First-principles data

## oxygen vacancy (V_O) in the vicinity of the HfO2/GaN(0001) interface, 4.8 Å into the amorphous HfO2 from interface 1, the Ga face, (0001), of GaN against HfO2, total charge +1, reaction: H in the O vacancy → the vacancy + H on a nearby anion
r²SCAN + harmonic transition-state theory results
remark: one path at one site in one model; a higher saddle may be missing; only H's modes are counted; no tunnelling; not checked against measurements
kinetic isotope effect on the forward rate, hydrogen over deuterium (at 125 °C): 0.8
kinetic isotope effect on the forward rate, hydrogen over deuterium (at 400 °C): 1.0
kinetic isotope effect on the reverse rate, hydrogen over deuterium (at 125 °C): 1.8
kinetic isotope effect on the reverse rate, hydrogen over deuterium (at 400 °C): 1.6

## threefold-coordinated Ge atom bonded to three Si atoms near the interface of strain-relaxed Si0.75Ge0.25(001) with SiO2, 0.5 Å into the Si0.75Ge0.25 from interface 2, total charge 0, reaction: Ge• + H2O → Ge-OH + H
r²SCAN + harmonic transition-state theory results
remark: one path at one site in one model; the released atom ends up bonded, not free; the reactants have a lower arrangement; only H's modes are counted; no tunnelling; not checked against measurements
kinetic isotope effect on the forward rate, hydrogen over deuterium (at 125 °C): 5.8
kinetic isotope effect on the forward rate, hydrogen over deuterium (at 400 °C): 2.9